Compound & Symmetry & Method & Result \\
\hline
Ca2Zn4In3Al & P-4m2 & DFT (r2SCAN) & Al quadrupolar coupling constant C$_{Q}$ (absolute value) 5.15 MHz; maximum aluminum nuclear quadrupole resonance (NQR) frequency 1.55 MHz \\
NaLi$_{2}$CoF$_{6}$ & P1, no. 1 & r2SCAN+U & E$_{hull}$ 20 meV per atom; crystallographic density D$_{x}$ 3.24 g/cc \\